Calculations on Gd2TcGa6 in Fm-3m with r2SCAN meta-GGA yield an average Bader charge of Gd of 1.51 e, an average Bader charge of Tc of -0.41 e and an average Bader charge of Ga of -0.43 e.